First-principles data

[LAK] Sr2ZrRuO6 (I4/m), F_O center (6-fold site), 8.33% F: density of states within about 0.4 eV of the Fermi level = 0.161 states/eV per atom, spin polarisation near the Fermi level = -96.74 %, net spin moment of the cell = 3 μB, largest spin moment on one atom = 1.456 μB